DFT results

| Compound | Space group | System | Functional | Closest palladium–arsenic distance, charge state +1 [angstrom] | off-center distance of the Pd dopant, charge state +1 [angstrom] |
|---|---|---|---|---|---|
| ordered In₀.₇₅Al₀.₂₅As | P4̄3m, no. 215 | palladium on the indium site (Pd_In), chemically ordered alloy | HSE06 | 2.44 | 0.08 |